First-principles data

* tetragonal Hf4ZnSn (No. 129), 2 + 2 superlattice: PBEsol mean atomic volume 20.4 Å³/atom